Simulation summary

Within r²SCAN+rVV10, Ba₂Bi₆Zn (space group C2/m) is found to have an occupation n_6p per Bi atom of 3.6 and an occupied Bi 6p band center relative to the Fermi level of -2.41 eV.
2H-vanadium ditelluride was studied in r²SCAN+rVV10, where its interband ε_2 at 3 eV equals 18 and its interband ε_2 at 5 eV equals 5.5.
Within DFT-r2SCAN, BCaNPd (space group P4/nmm) is found to have an average Bader charge of Ca of 1.52 e, an average Bader charge of Pd of -0.39 e, an average Bader charge of B of 1.00 e and an average Bader charge of N of -2.13 e.
Within DFT-r2SCAN, Al₂CRhTi₃ (space group Fd3̄m) is found to have an interband ε_2 at 0.5 eV of 112, an interband ε_2 at 0.75 eV of 53, an interband ε_2 at 1 eV of 35, an interband ε_2 at 1.25 eV of 27, an interband ε_2 at 1.5 eV of 20 and an interband ε_2 at 2 eV of 16.
PdRhScSn (space group F4̄3m) was studied in DFT-r2SCAN, where its interband ε_2 at 0.5 eV equals 26, its interband ε_2 at 0.75 eV equals 16, its interband ε_2 at 1 eV equals 17, its interband ε_2 at 1.25 eV equals 12, its interband ε_2 at 1.5 eV equals 13 and its interband ε_2 at 2 eV equals 9.1.
NiPaS₃Tl (space group Cmcm) was studied in DFT-r2SCAN, where its occupation n_5f per Pa atom equals 1.7, its protactinium 5f band centre (filled states only, valence band top at zero) equals -1.84 eV, its occupation n_3p per S atom equals 4.4 and its sulfur 3p band centre (filled states only, valence band top at zero) equals -3.85 eV.
BaLa₃Mn₄O₁₂ (space group Im3̄m) was studied in r²SCAN+U, where its Drude plasma energy ħΩ_p equals 3.29 eV, its r.m.s. Fermi speed equals 8.03 ×10⁵ m/s, its product of electrical resistivity ρ and carrier mean free path λ equals 37.0 ×10⁻¹⁶ Ω m² and its degree of spin polarization of the current equals 100 %.
AgNb₂Ni₉ (space group P4/mmm) was studied in DFT-r2SCAN, where its shortest Nb–Ni bond length equals 2.49 Å, its NN Ni–Ni separation equals 2.54 Å and its shortest Ni–Ag bond length equals 2.57 Å.
AgF₁₂Rb₄Zn₃ (space group Im3̄m) was studied in DFT-r2SCAN, where its main component V_zz of the EFG tensor at Rb equals 1.85 ×10²¹ V/m², its asymmetry parameter of the electric field gradient at Rb equals 0.00, its magnitude of e²qQ/h at the Rb site equals 5.98 MHz, its Rb NQR frequency ν_NQR (highest line) equals 2.99 MHz, its main component V_zz of the EFG tensor at Ag equals 0.00 ×10²¹ V/m² and its main component V_zz of the EFG tensor at Zn equals -2.51 ×10²¹ V/m².
Within DFT-r2SCAN, CuNiSbSe3 (space group P212121) is found to have an effective mass of electrons of 0.51 m₀.
Y2SnN (space group R-3m) was studied in DFT-r2SCAN, where its E_form equals -1.29 eV atom⁻¹.
Within r²SCAN shifted to the HSE06 gap, CaCuN (space group Cmcm) is found to have a n_a(589 nm) of 2.34, a refractive index along the b axis at 589 nm of 2.84 and a refractive index for 589 nm light polarised parallel to the c-axis of 3.37.
Within r²SCAN+rVV10, CaSb₂Sn₂ (space group Cmcm) is found to have a reflectivity (450 nm) of 66 %, a reflectivity (550 nm) of 71 %, a reflectivity (633 nm) of 73 % and a reflectivity (650 nm) of 72 %.
Within DFT-r2SCAN, Sc3Mg3Pd2Pt (space group P-62m) is found to have a volume per atom of 19.1 Å³ per atom.
Within DFT-r2SCAN, EuDy2S4 (space group Pnma) is found to have an effective mass of electrons of 0.65 m₀.
La₃MgPt₈ (space group R3m) was studied in DFT-r2SCAN, where its E_form equals -1.07 eV atom⁻¹.